Simulation summary

Q: What does DFT (PBEsol) give for MgGeN₂ (R3m)?
A: The volume is 12.0 A^3/atom.